{"compound": "ordered Cs0.5Rb0.5SiH2", "space_group": "P1, triclinic", "method": "mBEEF", "energy of mixing from RbSiH2 and CsSiH2 in the C2 structure [meV/atom]": 2.740}